Calculations on Rh(C2H4)2(acac) adsorbed on Rh(211) precovered with 7.3 CO per nm² (1.78 nm² cell, acac: acetylacetonate) with r2SCAN+rVV10//rev-vdW-DF2 (remark: the same calculation in rev-vdW-DF2 missed its lab check on clean surfaces; the slab's lower magnetic state isn't used) yield an adsorption energy ΔE_ads (exothermic negative) of -2.11 eV.
With RPBE//rev-vdW-DF2, we obtain for Ru(dmbd)(CO)3 adsorbed on Ru(10-15) precovered with 1.2 dmbd per nm² (1.69 nm² cell, dmbd: 2,3-dimethylbutadiene) (remark: the same calculation in rev-vdW-DF2 missed its lab check on clean surfaces; an adsorbed state may be short-lived) an adsorption energy ΔE_ads (exothermic negative) of -0.90 eV.
Calculations on clean GaAs(110) with adsorbed C2H4 (molecular adsorbate, areal density 0.74 nm⁻²) with ωB97M-V//r2SCAN+rVV10 (remark: the same calculation in r2SCAN+rVV10 missed its lab check) yield an adsorbate binding energy Eb (more negative = stronger binding) of -0.53 eV.
Calculations on Si2H6/iPr-dad-covered CoSi2(111) (Si-terminated, 0.7 iPr-dad/nm²) (1.49 nm² cell, iPr-dad: 1,4-diisopropyl-1,4-diazabutadiene) with RPBE//rev-vdW-DF2 (remark: the same calculation in rev-vdW-DF2 missed its lab check on clean surfaces) yield an adsorption energy ΔE_ads (exothermic negative) of 0.21 eV.
Calculations on the Al[N(CH3)2]2F adsorbate on the Al-terminated Ni2Al3(10-11) slab with RPBE//rev-vdW-DF2 (remark: the same calculation in rev-vdW-DF2 missed its lab check) yield an adsorption energy ΔE_ads (exothermic negative) of -1.93 eV and an E_f [Al(s)/CH4(g)/NH3(g)/HF(g)/H2(g) references] of 1.05 eV.
Calculations on AlH(N(CH3)2)2 adsorbed on Al/Cu-terminated θ-CuAl2(101) with rev-vdW-DF2 (remark: this method missed its lab check) yield an adsorption energy ΔE_ads (exothermic negative) of -2.34 eV and a ΔEf [Al(s), CH4(g), NH3(g), H2(g) reference] of 1.31 eV.
With rev-vdW-DF2, we obtain for MoO2I2 adsorbed on Mo(110) precovered with 3.6 C2H5 per nm² (1.12 nm² cell) (remark: this method missed its lab check on clean surfaces) an adsorption energy ΔE_ads (exothermic negative) of -5.11 eV.
Calculations on Hf(NEtMe)4 adsorbed on bare bixbyite In2O3(111) (molecular adsorbate, areal density 0.56 nm⁻²) with RPBE-D3//r2SCAN+rVV10 (remark: not checked against measurements) yield an adsorbate binding energy Eb (more negative = stronger binding) of -2.27 eV.